Simulation summary

| Formula | Symmetry | System | Method | Remark | Result |
|---|---|---|---|---|---|
| AlN(0001) with 0.75 ML NH2 and 0.25 ML NH3 on the top-layer Al atoms | - | band of the wag of NH2 bonded to Al (mixed with the torsion of NH2 bonded to Al; the 3rd highest in wavenumber of 4 such; 3 modes per cell), 1.0 nm² cell | PBEsol | not checked against measurements; the slab has an unscreened polarization field; rough, from few k-points | sum of the two in-plane components of the infrared intensity per cell 40 km/mol |
| tetragonal rutile tin(IV) oxide | - | (Nb_Sn–Zn_Sn) defect complex, charge +1, spin 1, about C1 symmetry, nucleus: Sn with 6 O at 2.01 to 2.17 Å, 2.17 Å from the atom with the most spin, mean of 2 alike | HSE06 | the isotropic part lacks core polarization | tin-119 hyperfine tensor eigenvalue with the smallest absolute value 65.0 MHz; intermediate-magnitude principal component of the tin-119 hyperfine interaction 67.3 MHz; largest-magnitude principal value of the ¹¹⁹Sn hyperfine tensor 74.9 MHz |
| pristine W(110) | - | band of the Hf-Cl stretch of Cl bonded to Hf and W (one mode per cell) at the reacting site after the step HfCl4 → HfCl3* + Cl*, 1.1 nm² cell | PBEsol | the product may have lower forms | average interatomic distance in the bonds that stretch 2.417 Å |
| Aurivillius-phase SrBi2Ta2O9 | Cmc21 | Cd on Sr's site | r2SCAN | this charge state isn't settled | Q_Bader(Cd), q = +2 1.40 e |
| titanium | #194 | unsupported Ø 0.78 nm nanowire with [10-10] axial orientation, made, 14 atoms per repeat, 300 K, current along the wire | r2SCAN | not checked against measurements; partly reconstructed from the ideal cut; a lower magnetic state may have been missed; magnetic here, unlike the bulk, perhaps spuriously; functionals differ widely on its moments | ballistic conductance G with a rigid -0.2 eV shift of the Fermi level 6.72 G₀; ballistic conductance G with a rigid -0.1 eV shift of the Fermi level 5.65 G₀; ballistic conductance G with a rigid +0.1 eV shift of the Fermi level 3.47 G₀; ballistic conductance G with a rigid +0.2 eV shift of the Fermi level 3.28 G₀ |
| the reaction Cu(P(CH3)3)(acac)* → Cu(CH3C(O)CHC(CH2)O)(P(CH3)3)* + H* on Al-terminated θ-CuAl2(001) precovered with 5.5 CH3 per nm² | - | 1.83 nm² cell, acac: acetylacetonate | rev-vdW-DF2 | this method missed its lab check on clean surfaces' barriers; the surface itself rearranges; the layer rearranges into a higher form than its reference, and a lower one may exist | TS energy vs. gas-phase reactant -1.38 eV; ΔETS relative to the clean surface (gas-phase reference for both) 0.60 eV |
| a-Si3N4 terminated by F (4.3 nm⁻²) and NH (4.3 nm⁻²) | - | surface Si atom (bonded to 3 N, and to F of the adsorbate; 2.1 Å below the adsorbate-free surface's top heavy atom) beside reacted WF6 (split into F5W (on N) and F (on Si)), coverage 0.86 per nm² | PBEsol ΔSCF on r2SCAN+rVV10 geometries | its lab check passed, but had no case like this; one small patch, and a learned potential made the glass; the surface is metastable, as it has a lower form; other products may be lower | BE(Si 2p3/2) relative to E_vac of the surface prior to adsorption (single-line experimental calibration) 107.05 eV; silicon 2p3/2 core-electron binding energy shift (ΔCEBE) from the same level in the substrate 0.19 eV |
| Si(001)-(2×1) slab with the remaining surface sites passivated by hydrogen | - | band of the Ge-B stretch of BH2 bonded to Ge and Si (mixed with the Si-B stretch of BH2 bonded to Ge and Si; one mode per cell) at the reacting site after the step B2H6(g) → BH3* + BH3(g) (at the two atoms of one dimer (bare Si and bare Ge)), 2.4 nm² cell | r2SCAN+rVV10 | not checked against measurements; the product may have lower forms | IR intensity per cell from the dynamic dipole normal to the surface 0.3 km/mol |
| initially bare Mo(110), then modified (added N: 1.2 per nm²) | - | recoil ejection of Mo from the surface, kick along the outward normal to the Mo atom, which has 10 Mo-Mo and 1 Mo-N bonds to the surface and lies 1.10 Å below the highest atom, 0.84 nm² cell at 0 K, one trajectory after a recoil of 9.643 eV | r2SCAN molecular dynamics | - | net potential-energy increase ΔEp after 13.41 fs 0.94 eV; net potential-energy increase ΔEp after 24.42 fs 1.83 eV; net potential-energy increase ΔEp after 38.48 fs 2.83 eV; net potential-energy increase ΔEp after 51.09 fs 3.70 eV; net potential-energy increase ΔEp after 67.62 fs 4.85 eV; net potential-energy increase ΔEp after 87.27 fs 6.01 eV |
| initially bare amorphous InGaZnO4, then with 3.4 HF per nm² added | - | recoil ejection of F from the surface, kick along the outward normal to the F atom, which has 1 F-In bond to the surface and lies 0.90 Å below the highest atom, 1.16 nm² cell at 0 K | HSE06 on r2SCAN geometries | not checked against measurements; a learned potential made the glass | energy required to fully detach neutral F without re-optimisation of any atomic positions 5.17 eV |
| vapor-phase conversion of SiF4 and AlI3 into SiF3I and AlFI2 by exchange of ligands | - | - | transition-state theory with Eckart tunneling on r2SCAN-D4//ωB97X-D3(BJ) | not checked against measurements | log₁₀[k∞(100 °C)/(cm³ molec⁻¹ s⁻¹)] -20.2; log₁₀[k∞(200 °C)/(cm³ molec⁻¹ s⁻¹)] -18.9; log₁₀[k∞(300 °C)/(cm³ molec⁻¹ s⁻¹)] -18.1; log₁₀[k∞(400 °C)/(cm³ molec⁻¹ s⁻¹)] -17.5 |
| 4H-SiC | P63mc | Al on Si's site next to interstitial H, on the quasi-cubic site of Si, net spin 1 μB at charge -1 and 0 μB at charge -2 | HSE06 | one charge is never the lowest (negative U); the pair isn't bound at some charges; such values missed their lab check | emission linewidth at 0 K for hole capture by the -2 charge state 0.48 eV |
| Ga-Zn-O in the amorphous phase (Ga:Zn at. ratio 2:1) | - | O atom (bonded to 1 Ga and 3 Zn at 1.87 to 2.22 Å), defect-free, quenched sample 7 | HSE06 on r2SCAN geometries | such values missed their lab check; a learned potential made the glass; the sign means little, as η is near 1 | ¹⁷O quadrupolar coupling constant C_Q -2.56 MHz |
| nitrogen substituted for oxygen near the interface of amorphous Al2O3 with the (001) face of bixbyite In2O3 | - | 7.2 Å into the bixbyite In2O3 from interface 1 | HSE06 | one site in one model; the defect moves or rebonds away from this site; an unsure charge correction; this method missed its lab check | ε(+5/+4) above EV of bixbyite In2O3 0.70 eV; ε(+4/+2) above EV of bixbyite In2O3 1.45 eV |
| an O vacancy near the interface of amorphous SiO2 on monolayer MoS2 | - | 8.0 Å into the amorphous SiO2 from interface 1, total charge 0, reaction: Si-Si + a free H atom → Si• + H-Si, or a bridge of H | HSE06+D3(BJ) + transition-state theory with a kT/h prefactor | one path at one site in one model; may include a change elsewhere in the stack; not checked against measurements | log10 of the ZPE-corrected reverse rate constant in s⁻¹ at 125 °C -5.2; log10 of the ZPE-corrected reverse rate constant in s⁻¹ at 400 °C 2.5 |
| interstitial Si near the interface of SiO2 on Si(001) (model 3) | - | 1.0 Å into the amorphous SiO2 from interface 1, bonded to 3 O at charge +2, bonded to 1 H + 3 Si at charge 0 | HISS | one site in one model; one charge is only metastable; includes a wider rearrangement of the stack; the defect moves or rebonds away from this site; the same calculation in HSE06 missed its lab check | thermodynamic transition level ε(+2/0) relative to the Si valence band maximum -0.63 eV; thermodynamic transition level ε(+1/0) relative to the Si valence band maximum -1.11 eV |
| initially unpassivated InP(110) with bromine adsorbed to an areal density of 16.3 atoms/nm² | - | 1.47 nm² cell | r2SCAN+rVV10 | a lower structure may exist; a rebuilt layer, which a real surface needn't reach | average Bader atomic charge before the modification, for lifted surface In bonded to 3 of the added Br 0.89 e; final mean Bader charge on lifted surface In with 3 bonds to added Br 1.28 e; mean intact In–P back-bond length prior to modification for a raised surface In atom that binds 3 added Br 2.539 Å; In–P bond length following modification, averaged over the intact back bonds of raised surface In bonded to 3 added Br 2.715 Å |
| Ir(MeCp)(cod) adsorbed on Ir(100) | - | cod: 1,5-cyclooctadiene | r2SCAN+rVV10//rev-vdW-DF2 | the same calculation in rev-vdW-DF2 missed its lab check | surface binding energy of the adsorbate, Eb (negative if bound) -2.11 eV; formation energy referenced to solid Ir and gas-phase CH4 and H2 14.48 eV |
| surface reaction SiCl2F2_ads → SiClF2_ads + Cl_ads on Ti5Si3(0001), Si/Ti termination | - | - | rev-vdW-DF2 | not checked against measurements; the program warned about an electronic state | ΔE_rxn (species adsorbed separately) -1.84 eV |
| gas-phase ion-pair formation e⁻ + MgCl(NEtMe) → MgCl⁻ + NEtMe⁺ (rearranged) + e⁻ | - | - | PBE0-D3(BJ)//ωB97X-D3(BJ) | not checked against measurements | thermochemical threshold at 0 K 6.49 eV |
| copper | #225 | substitutional Ta-F pair (both on Cu sites), 108-site supercell | RPBE on rescaled r2SCAN geometries | the same calculation in r2SCAN missed its lab check on indium's pairs in Cu and Ag; the interaction reaches far, so further shells and periodic images may matter | binding energy of the lowest-energy configuration found (positive = attractive) 0.579 eV |
| transition state of the gas-phase ligand exchange Ir(Me-amd)(CO)2 + SiH3N(CH3)2 → Ir(N(CH3)2)(CO)2 + SiH3N(C(CH3)(NCH3))(CH3) | - | singlet path, step 2 of 2; Me-amd: N,N'-dimethylacetamidinate | ωB97X-D3(BJ) | - | unsigned imaginary frequency νi 56 cm-1; net charge of the first reactant fragment from Hirshfeld population analysis 0.13 e |
| interstitial O atom in the vicinity of the a-Al2O3/a-In3GaZn2O8 interface | - | 2.7 Å into the amorphous In3GaZn2O8 from interface 1, bonded to 1 In + 1 O + 1 Zn at charge +1, bonded to 2 Ga + 1 In at charge -2 | HSE06 | one site in one model | total spin magnetic moment (q = -1) 1 μB; d(O–Ga), shortest bond of the O atom, q = -1 1.972 Å; intrinsic atomic orbital charge, O atom, q = -1 -0.71 e; maximum Hirshfeld spin moment on a single atom (O), charge state -1 0.51 μB |
| Sn on Ga's site near the interface of amorphous SiO2 on amorphous InGaZnO4 (model 2) | - | 3.9 Å into the amorphous InGaZnO4 from interface 1, at a site bonded to 4 O, Fermi level at the VBM of amorphous InGaZnO4, against grey Sn and α-Ga | r2SCAN | one site in one model; not checked against measurements | formation energy of the defect with charge q = +1 -0.58 eV |